At the G0W0 with spin-orbit coupling level, monoclinic Hg3TeI in #12 shows a calculated band-gap energy of 1.13 eV. According to r²SCAN+U, NaNi2O4 in R-3m has a calculated Eg (direct) of 0.41 eV.